First-principles data

hydroxylated wurtzite ZnO(0001) bearing 5.6 bridging OH groups per nm², reaction O-H* + InCl3 → O-InCl2* + HCl (first ligand exchange), slab area 1.08 nm² per cell
functional: transition-state theory on rev-vdW-DF2//r²SCAN+rVV10
remark: r2SCAN+rVV10 missed its lab check on barriers; the polar slab has an unscreened field; the products lie above the transition state; the saddle may be that of another motion
log k (k in s⁻¹) for crossing the barrier from an intermediate, 100 °C: -12.9
log k (k in s⁻¹) for crossing the barrier from an intermediate, 200 °C: -7.0
log k (k in s⁻¹) for crossing the barrier from an intermediate, 300 °C: -3.1
log k (k in s⁻¹) for crossing the barrier from an intermediate, 400 °C: -0.4

*HCHO → *HCO + *H on CH2CHCH2*-precovered Ru(0001), 2.9 CH2CHCH2* nm⁻², cell cross-section 1.02 nm^2
functional: harmonic transition-state theory on rev-vdW-DF2
remark: this method missed its lab check on clean surfaces' barriers; any barrier to entering the layer is left out
log10 γ (reaction probability per gas-phase collision with the surface, no blocking by the layer, 300 °C): 0.0